{"formula": "bare Ru(0001) surface", "case": "reaction Ru(dmbd)(CO)3 → Ru(dmbd)(CO)2* + CO* (Ru(dmbd)(CO)3 = tricarbonyl(2,3-dimethylbutadiene)ruthenium) at a full inhibitor layer of butanethiol (bound by BuSH → C4H9S* + ½ H2; 5.7 per nm²), in-plane cell area 1.57 nm², pressure of the gas 10 Pa", "xc": "transition-state theory on optB88-vdW//r²SCAN+rVV10", "remark": "not checked against measurements; from a constrained structure, not a true saddle; other bonds change too; the final products' energy is unknown; the inhibitors move aside, over an unknown barrier; the top may be a constrained point on the way into the layer; with estimated vibrations", "log10(r_net / s⁻¹) per site at 150 °C, competing reactions neglected": -44.2, "log10(r_net / s⁻¹) per site at 250 °C, competing reactions neglected": -36.3, "log10(r_net / s⁻¹) per site at 350 °C, competing reactions neglected": -30.9}
{"formula": "β-Si3N4(0001) surface with OH and NH densities of 6.0 and 6.0 nm⁻², respectively", "case": "reaction O-H* + MoCl5 → O-MoCl4* + HCl, in-plane cell area 1.50 nm², pressure of the gas 10 Pa", "xc": "transition-state theory on rev-vdW-DF2//r²SCAN+rVV10", "remark": "this method missed its lab check on sticking probabilities; a higher saddle may lie on the way; includes a surface proton's move; the slab has a lower form", "log10(r_net / s⁻¹) per site at 150 °C, competing reactions neglected": -3.9, "log10(r_net / s⁻¹) per site at 250 °C, competing reactions neglected": -2.3, "log10(r_net / s⁻¹) per site at 350 °C, competing reactions neglected": -2.1, "log10(r_net / s⁻¹) per site at 450 °C, competing reactions neglected": -1.8}